formula	system	theory	remark	result
unmodified aluminum (111)	ordered monolayer of the phosphonic acid C2H7O3P (R-PO(OH)2 → RPO3H* + ½ H2, R = ethyl)	BEEF-vdW on rev-vdW-DF2 geometries	this kind of calculation missed its lab check	most stable coverage by energy per molecule (among 3.63, 4.15 and 4.84) 3.63 molecules/nm²
unmodified nickel (111)	ordered monolayer of the alcohol C8H18O (R-OH → RO* + ½ H2, R = octyl)	optB88-vdW on rev-vdW-DF2 geometries	this kind of calculation missed its lab check	most stable coverage by energy per molecule (among 3.85, 4.81 and 5.5) 3.85 molecules/nm²
unmodified NiAl (110) surface	ordered monolayer of the alcohol C18H38O (R-OH → RO* + ½ H2, R = octadecyl)	optB88-vdW on rev-vdW-DF2 geometries	this kind of calculation missed its lab check	packing density with the lower energy per molecule (3.46 vs. 4.33) 4.33 molecules/nm²
unmodified gold (111)	ordered monolayer of the phosphonic acid C6H2F5O3P (R-PO(OH)2 → RPO3H* + ½ H2, R = pentafluorophenyl)	rev-vdW-DF2	this kind of calculation missed its lab check; without the herringbone reconstruction	most stable coverage by energy per molecule (among 2.75, 3.43 and 3.92) 3.92 molecules/nm²
4H-SiC(0001), with one OH on each top Si atom	ordered monolayer of the silanetriol C4H12O3Si (O-H* + R-Si(OH)3 → O-Si(OH)2R* + H2O, R = butyl)	rev-vdW-DF2	this kind of calculation missed its lab check; on the hexagonally stacked one of this polytype's two terraces; the silanes aren't cross-linked	most stable coverage by energy per molecule (among 3.49, 4.07 and 4.88) 3.49 molecules/nm²
bare monoclinic HfO2(001)	ordered monolayer of the carboxylic acid C8H8O2 (R-COOH → RCOO* + H*, R = benzyl, H* on a surface anion)	r²SCAN+rVV10 on rev-vdW-DF2 geometries	this kind of calculation missed its lab check; at one density or more, includes a rearrangement of the surface	packing density with the lower energy per molecule (2.53 vs. 3.79) 2.53 molecules/nm²
unmodified cobalt (0001)	ordered monolayer of the carboxylic acid C8H8O2 (R-COOH → RCOO* + ½ H2, R = benzyl)	optB88-vdW on rev-vdW-DF2 geometries	this kind of calculation missed its lab check	most stable coverage by energy per molecule (among 3.17, 3.81 and 4.76) 3.81 molecules/nm²
alpha-phase Al₂O₃ with a clean exposed (0001) plane	ordered monolayer of the carboxylic acid C12H25NO2 (R-COOH → RCOO* + H*, R = 11-aminoundecyl, H* on a surface anion)	optB88-vdW on rev-vdW-DF2 geometries	this kind of calculation missed its lab check	most stable coverage by energy per molecule (among 2.56, 3.41 and 5.11) 3.41 molecules/nm²
unmodified MgO (100) surface	ordered monolayer of the phosphonic acid C10H6F17O3P (R-PO(OH)2 → RPO3H* + H*, R = 1H,1H,2H,2H-perfluorodecyl, H* on a surface anion)	r²SCAN+rVV10 on rev-vdW-DF2 geometries	this kind of calculation missed its lab check; at one density or more, protons moved, so the layer isn't quite the equation's product; at one density or more, the molecules pull a cation off the surface, and may etch it	most stable coverage by energy per molecule (among 2.84, 3.25 and 3.79) 3.79 molecules/nm²
uncoated rutile-phase SnO₂(110)	ordered monolayer of the thiol C11H24OS (R-SH → RS* + H*, R = 11-hydroxyundecyl, H* on a surface anion)	r²SCAN+rVV10 on rev-vdW-DF2 geometries	this kind of calculation missed its lab check; sensitive to the slab's thickness	most stable coverage by energy per molecule (among 2.33, 3.11 and 4.66) 2.33 molecules/nm²
unmodified copper (100)	ordered monolayer of the phosphonic acid C2H7O3P (R-PO(OH)2 → RPO3H* + ½ H2, R = ethyl)	optB88-vdW on rev-vdW-DF2 geometries	this kind of calculation missed its lab check; at one density or more, a proton has passed between the heads, so the equation gives their average form	most stable coverage by energy per molecule (among 3.94, 4.51 and 5.26) 4.51 molecules/nm²
uncoated rutile-phase TiO₂(110)	ordered monolayer of the alcohol C4H10O (R-OH → RO* + H*, R = butyl, H* on a surface anion)	optB88-vdW on rev-vdW-DF2 geometries	this kind of calculation missed its lab check; sensitive to the slab's thickness; at one density or more, not every molecule is bonded to the surface; at one density or more, protons moved, so the layer isn't quite the equation's product	most stable coverage by energy per molecule (among 2.61, 3.49 and 5.23) 3.49 molecules/nm²
hydroxylated wurtzite ZnO(0001), with 5.6 bridging OH per nm²	ordered monolayer of the aminosilane C14H16F17NSi (O-H* + R-SiMe2(NMe2) → O-SiMe2R* + HNMe2, R = 1H,1H,2H,2H-perfluorodecyl)	r²SCAN+rVV10 on rev-vdW-DF2 geometries	this kind of calculation missed its lab check; the polar slab has an unscreened field	packing density with the lower energy per molecule (2.22 vs. 2.77) 2.77 molecules/nm²
bare La₂O₃(0001) in its hexagonal polymorph	ordered monolayer of the amine C4H11N (R-NH2 → RNH2*, R = butyl)	BEEF-vdW on rev-vdW-DF2 geometries	this kind of calculation missed its lab check	most stable coverage by energy per molecule (among 2.99, 3.74 and 4.99) 2.99 molecules/nm²
bare CoSi2(111), ending in a Si-Co-Si trilayer	ordered monolayer of the phosphonic acid C4H11O3P (R-PO(OH)2 → RPO3H* + ½ H2, R = butyl)	BEEF-vdW on rev-vdW-DF2 geometries	this kind of calculation missed its lab check; at one density or more, a packing that reacted further is lower, so the layer may not last; at one density or more, a proton has passed between the heads, so the equation gives their average form; at one density or more, includes a rearrangement of the surface	packing density with the lower energy per molecule (3.28 vs. 4.1) 4.10 molecules/nm²
unmodified iridium (111)	ordered monolayer of the thiol C11H24S (R-SH → RS* + ½ H2, R = undecyl)	BEEF-vdW on rev-vdW-DF2 geometries	this kind of calculation missed its lab check	most stable coverage by energy per molecule (among 3.93, 4.49 and 5.24) 3.93 molecules/nm²
adsorbate-free monoclinic ZrO₂(1̄11) surface	ordered monolayer of the thiol C7H8S (R-SH → RS* + H*, R = benzyl, H* on a surface anion)	rev-vdW-DF2	this kind of calculation missed its lab check; at one density or more, protons moved, so the layer isn't quite the equation's product	packing density with the lower energy per molecule (2.25 vs. 4.51) 2.25 molecules/nm²
unmodified silver (111)	ordered monolayer of the phosphonic acid C12H27O3P (R-PO(OH)2 → RPO3* + H2, R = dodecyl)	r²SCAN+rVV10 on rev-vdW-DF2 geometries	this kind of calculation missed its lab check	most stable coverage by energy per molecule (among 3.47, 3.97 and 4.63) 3.47 molecules/nm²
uncoated rutile-phase GeO₂(110)	ordered monolayer of the thiol C10H5F17S (R-SH → RS* + H*, R = 1H,1H,2H,2H-perfluorodecyl, H* on a surface anion)	BEEF-vdW on rev-vdW-DF2 geometries	this kind of calculation missed its lab check; sensitive to the slab's thickness	most stable coverage by energy per molecule (among 2.24, 2.8 and 3.74) 2.80 molecules/nm²
bare WC(0001), ending in W	ordered monolayer of the amine C18H39N (R-NH2 → RNH2*, R = octadecyl)	BEEF-vdW on rev-vdW-DF2 geometries	this kind of calculation missed its lab check	most stable coverage by energy per molecule (among 3.9, 4.55 and 5.47) 3.90 molecules/nm²
bare tetragonal SrTiO3(001), SrO-ended	ordered monolayer of the alcohol C4H10O (R-OH → RO* + H*, R = butyl, H* on a surface anion)	BEEF-vdW on rev-vdW-DF2 geometries	this kind of calculation missed its lab check	packing density with the lower energy per molecule (3.3 vs. 4.95) 3.30 molecules/nm²
unmodified TiN (100) surface	ordered monolayer of the alcohol C18H38O (R-OH → RO* + ½ H2, R = octadecyl)	rev-vdW-DF2	this kind of calculation missed its lab check	most stable coverage by energy per molecule (among 3.2, 3.74 and 4.48) 4.48 molecules/nm²
unmodified rhodium (111)	ordered monolayer of the phosphonic acid C12H27O3P (R-PO(OH)2 → RPO3H* + ½ H2, R = dodecyl)	optB88-vdW on rev-vdW-DF2 geometries	this kind of calculation missed its lab check	most stable coverage by energy per molecule (among 3.22, 4.02 and 4.6) 4.60 molecules/nm²
unmodified RuAl (110) surface	ordered monolayer of the thiol C4H10S (R-SH → RS* + ½ H2, R = butyl)	optB88-vdW on rev-vdW-DF2 geometries	this kind of calculation missed its lab check; r2SCAN+rVV10's magnetism here may be an artefact	most stable coverage by energy per molecule (among 3.19, 3.99 and 5.32) 3.99 molecules/nm²